C$_2$H$_2$Cu$_3$I$_2$N$_3$ [P2/c, No. 13] by r²SCAN+rVV10 → mean Bader basin volume (Cu) 16.1 Å³, mean Bader basin volume (C) 8.9 Å³, mean Bader basin volume (N) 13.2 Å³, mean Bader basin volume (H) 5.8 Å³, mean Bader basin volume (I) 39.6 Å³
PdRh$_6$Co [C2/m, No. 12] by r²SCAN → formation energy 0.04 eV/atom
V$_3$NaCl$_8$ [R$\bar{3}$m, No. 166] by r²SCAN+U+rVV10 → plasma frequency 0.39 eV, rms Fermi velocity 0.87 ×10⁵ m/s, resistivity times mean free path 303 ×10⁻¹⁶ Ω m², lowest plasma frequency 0.30 eV, highest plasma frequency 0.43 eV, resistivity times mean free path along best axis 264 ×10⁻¹⁶ Ω m²
BaPd2Sn [Pmmn] by r²SCAN → permittivity at 633 nm (ε1) -3.7, permittivity at 633 nm (ε2) 14
AgRh$_4$La$_2$Sb$_3$ [P$\bar{4}$m2, No. 115] by r²SCAN → field gradient Vzz (La) 4.33 ×10²¹ V/m², field gradient's asymmetry (La) 0.47, quadrupole coupling size (La) 21.6 MHz, highest NQR line (La) 4.52 MHz, field gradient Vzz (Ag) 3.70 ×10²¹ V/m², field gradient's asymmetry (Ag) 0.00
ZnAuCs$_2$O [P2$_1$/m, No. 11] by r²SCAN+rVV10 → daylight through a 10 nm film 73 %, width of hyperbolic range 1.70 eV, mean interband ε2 from 800 to 2500 nm 0.64
Sb$_8$Se$_9$ [R$\bar{3}$m, No. 166] by r²SCAN+rVV10 → reflectance (450 nm) 63 %, reflectance (550 nm) 59 %, reflectance (633 nm) 57 %, reflectance (650 nm) 56 %
In$_2$Pd$_4$Y$_3$ [C2/m, No. 12] by r²SCAN → permittivity at 633 nm (ε1) -4.6, permittivity at 633 nm (ε2) 11
TiLaF$_6$ [Immm, No. 71] by r²SCAN+U → Curie Weiss temperature -0.72 K
FeNa$_2$GeF$_6$ [P1, No. 1] by r²SCAN+U → electron density of states mass 1.1 m_e, effective density of conduction states at 300 K 3.1e+19 per cm³, distance to the next conduction band of its spin 0.28 eV, hole density of states mass 32 m_e, effective density of valence states at 300 K 4.5e+21 per cm³, distance to the next valence band of its spin 0.91 eV
MoRuSi [Pnma] by r²SCAN → quadrupole coupling size (Ru) 17.9 MHz, highest NQR line (Ru) 5.01 MHz, field gradient Vzz (Si) 1.57 ×10²¹ V/m², field gradient's asymmetry (Si) 0.07
Al$_3$Ir$_2$NiTi$_2$Hf [Amm2, No. 38] by r²SCAN → elastic constant (C11) 264 GPa, elastic constant (C12) 123 GPa, elastic constant (C13) 121 GPa, elastic constant (C22) 309 GPa, elastic constant (C23) 133 GPa, elastic constant (C33) 300 GPa
ZnBeI4 [I222] by r²SCAN+rVV10 → field gradient Vzz (Zn) -1.02 ×10²¹ V/m², field gradient's asymmetry (Zn) 0.05, quadrupole coupling size (Zn) 3.01 MHz, highest NQR line (Zn) 0.901 MHz, field gradient Vzz (Be) 0.05 ×10²¹ V/m², field gradient's asymmetry (Be) 0.14
Nd2Ni2In [P4/mbm] by r²SCAN → field gradient Vzz (Ni) 5.92 ×10²¹ V/m², field gradient's asymmetry (Ni) 0.07, quadrupole coupling size (Ni) 23.2 MHz, highest NQR line (Ni) 11.6 MHz, field gradient Vzz (In) 6.77 ×10²¹ V/m², field gradient's asymmetry (In) 0.07
Ga$_3$AgPt$_{12}$ [P4/mmm, No. 123] by r²SCAN → resistivity times mean free path along worst axis 15.0 ×10⁻¹⁶ Ω m²
TaZrFeO$_6$ [P4$_2$nm, No. 102] by r²SCAN+U → computed least direct gap 2.62 eV, computed band gap with spin-orbit coupling 2.55 eV